the decomposition of surface-bound C2H6 to 2 surface-bound CH3 fragments on the Ir(111) facet was studied in rev-vdW-DF2 (remark: this method missed its lab check; only an estimate, as no saddle converged), where its Ea from the adsorbed reactant equals 1.70 eV and its apparent activation barrier, referenced to the gas-phase reactant equals 1.43 eV.

An In atom (bonded to 5 O; 3.51 Å from the defect) at interstitial H (charge +1; as a hydroxyl; nearest metals Zn at 2.4 Å, In at 2.6 Å, Ga at 2.6 Å, In at 2.8 Å and In at 3.1 Å) in amorphous mixed oxide of indium, gallium and zinc in the atomic proportions 5:1:3 was studied in r2SCAN (remark: such values missed their lab check, which had only other elements; a learned potential made the glass), where its indium-115 quadrupolar coupling C_Q equals -166 MHz and its quadrupole asymmetry parameter η equals 0.44.

Within r2SCAN, an O vacancy with added 2 F near the interface of HfO2/SiO2 on Si0.75Ge0.25(001) strained to Si (interface 1: top Si0.75Ge0.25(001) face/a-SiO2, site 0.1 Å into the SiO2) (remark: one site in one model; shallow levels aren't counted) is found to have a charge state stable throughout the band gap of Si0.75Ge0.25 of 0.00 e.

Within PBEsol, Pca2₁ ZrO2 with 6.25% Sc on cation sites, compensated by vacancies on 1.56% of O sites ((111) film, -1% biaxial strain, one Zr30Sc2O63 SQS) (remark: not checked against measurements) is found to have a lattice parameter a of 5.221 Å, a b-axis lattice constant of 5.027 Å and a c-axis lattice constant of 5.074 Å.